First-principles data

| Compound | Space group | Case | Theory | Remark | Result | measured |
|---|---|---|---|---|---|---|
| InF3 | #167 | hole carriers | HSE06 + spin-orbit coupling | - | thermopower at 300 K for a doping level of 1e+21 cm⁻³ 169 μV/K | - |
| AuAg2MgY4 | #166 | - | r2SCAN meta-GGA | - | gold electric field gradient (Vzz) 9.51 ×10²¹ V/m²; EFG asymmetry (Au) 0.00; absolute value of eQV_zz/h at the gold nucleus 126 MHz; maximum gold nuclear quadrupole resonance (NQR) frequency 62.9 MHz | - |
| TiFe2O4 | #15 | - | r2SCAN meta-GGA | - | Curie point temperature 112 K; T_MFA 186 K; asymptotic Curie temperature -150 K; bandwidth of spin-wave excitations 38 meV | TiFe2O4 (inverse spinel, Fd-3m): Curie temperature = 142 K (weak ferromagnetism from canted sublattices, approximate) |
| Sn4Au4Y3 | #71 | 197Au Mössbauer resonance | r2SCAN meta-GGA | - | Mössbauer quadrupole splitting of gold -0.97 mm/s; gold electric field gradient (Vzz) -8.72 ×10²¹ V/m²; EFG asymmetry (Au) 0.55 | - |
| CsRb2HgF5 | I4/mcm | - | r2SCAN meta-GGA | - | mercury electric field gradient (Vzz) -16.3 ×10²¹ V/m²; EFG asymmetry (Hg) 0.00; absolute value of eQV_zz/h at the mercury nucleus 153 MHz; maximum mercury nuclear quadrupole resonance (NQR) frequency 76.5 MHz | - |
| GaVNb | #74 | - | r2SCAN meta-GGA | The state that began with all its spins parallel has lost its moments, and lies 8.0 meV per spin above this order in r2SCAN, which is far less than parallel spins do in the model. So its spins don't follow the model, and none of these values can be relied on | asymptotic Curie temperature -377 K | - |
| MnTlLi2Br6 | #148 | - | r²SCAN+U+rVV10 | - | AFM–PM transition temperature TN 0.48 K | - |
| CuS2F | #20 | - | r²SCAN+rVV10 | - | u_rms(Cu) along a at 298 K 0.079 Å; u_rms(Cu) along b at 298 K 0.155 Å; √⟨u_c²⟩ of Cu at 298 K 0.107 Å; u_rms(S) along a at 298 K 0.085 Å; u_rms(S) along b at 298 K 0.114 Å; √⟨u_c²⟩ of S at 298 K 0.100 Å | - |
| Ga3Au2Sc3 | #63 | - | r2SCAN meta-GGA | - | gold electric field gradient (Vzz) 20.4 ×10²¹ V/m²; EFG asymmetry (Au) 0.06; absolute value of eQV_zz/h at the gold nucleus 270 MHz; maximum gold nuclear quadrupole resonance (NQR) frequency 135 MHz | - |
| WNi6Au | P4/mmm | 197Au Mössbauer spectrum | r2SCAN meta-GGA | - | Mössbauer quadrupole splitting of gold 0.20 mm/s; gold electric field gradient (Vzz) 1.90 ×10²¹ V/m²; EFG asymmetry (Au) 0.00 | - |
| Al2GaIr2NiHf3 | #38 | - | r2SCAN meta-GGA | - | absolute value of eQV_zz/h at the iridium nucleus 877 MHz; maximum iridium nuclear quadrupole resonance (NQR) frequency 442 MHz | - |
| MgCu2O4 | #88 | - | r2SCAN meta-GGA | - | polaron mass for holes 5.7 mₑ | - |
| Ga2IrSc3 | #123 | 193Ir Mössbauer resonance | r2SCAN meta-GGA | - | Mössbauer quadrupole splitting of iridium -0.78 mm/s; iridium electric field gradient (Vzz) -5.08 ×10²¹ V/m²; EFG asymmetry (Ir) 0.00 | - |
| Sc4Ba3O9 | #166 | point defect Cl(O), Wyckoff position 18h (0.16, 0.84, 0.78), at the chemical potential limit most favourable to the defect | r²SCAN with HSE06 band edges | further charges may be stable | energy of formation for net charge +1 with the electron chemical potential at the VBM -1.51 eV | - |
| Sr5Ge2N6 | #15 | point defect N(i) | r²SCAN with HSE06 band edges | further charges may be stable | trap level Et − Ev (3+/2+) 0.49 eV; trap level Et − Ev (2+/+) 0.76 eV | - |
| monolayer BiOBr in contact with TaC(100) | - | - | r²SCAN+rVV10 with HSE06 band edges | this method failed a lab check: a barrier's change between two contacts, against spectra | φBn -0.678 eV | - |